Calculations on the gas-phase dissociative electron attachment e⁻ + Hf(NHMe)(NMe2)3 → Hf(NMe2)3 + NHMe⁻ with ωB97M-V//ωB97X-D3(BJ) (remark: not checked against measurements) yield a thermochemical threshold energy at 0 K of 3.97 eV.